DFT results

orthorhombic B4P3N (space group Imm2) (+3% biaxial strain in the (010) plane) was studied in r²SCAN+rVV10 (remark: without LO-TO splitting), where its highest-frequency Γ mode without LO–TO splitting equals 1030 cm-1.
tetragonal CuSi2 (space group P4/mmm) was studied in rVV10 (remark: without LO-TO splitting), where its highest-frequency Γ mode without LO–TO splitting equals 229 cm-1.